Calculated properties

| Crystal | Space group | Case | Functional | Remark | Result |
|---|---|---|---|---|---|
| trigonal Te | P3121 | (0001) surface, 7.9 Å film | PBE | doubtful | avg. NN distance rNN 2.760 Å; minimum atomic pair distance r_min 2.760 Å |
| Janus SnSSe | P3m1 | isolated sheet, 1 layer | PBE+D3(BJ) | - | avg. NN distance rNN 2.638 Å; thickness d from the bottommost to the topmost atom 3.081 Å; lattice constant a 3.740 Å |
| hexagonal molybdenum phosphide (MoP) | P-6m2 | (11-20) surface plane, 4.8 Å film | PBEsol | - | avg. NN distance rNN 2.398 Å; film thickness t from the outermost nuclear positions 3.678 Å; minimum atomic pair distance r_min 2.338 Å |
| trigonal ordered ZnSe₀.₅Te₀.₅ | P3m1 | (11-20) surface plane, 4.2 Å film | PBE | - | avg. NN distance rNN 2.454 Å; film thickness t from the outermost nuclear positions 2.775 Å; minimum atomic pair distance r_min 2.403 Å |
| C54 TiSi2 | Fddd | (100) surface, 6.0 Å film | PBE | - | avg. NN distance rNN 2.490 Å; film thickness t from the outermost nuclear positions 4.772 Å; minimum atomic pair distance r_min 2.454 Å |
| rutile-type zirconium dioxide | - | (001) surface plane, 8.1 Å film | PBEsol | - | avg. NN distance rNN 1.998 Å; film thickness t from the outermost nuclear positions 6.407 Å; minimum atomic pair distance r_min 1.942 Å |
| HfWN2 | P-6m2 | (11-20) surface, 8.9 Å film | PBE | - | avg. NN distance rNN 2.114 Å; film thickness t from the outermost nuclear positions 7.565 Å; minimum atomic pair distance r_min 2.023 Å |
| tetragonal silver thiogallate | - | (110) surface plane, 4.0 Å film | PBEsol | - | avg. NN distance rNN 2.264 Å; film thickness t from the outermost nuclear positions 3.078 Å; minimum atomic pair distance r_min 2.205 Å |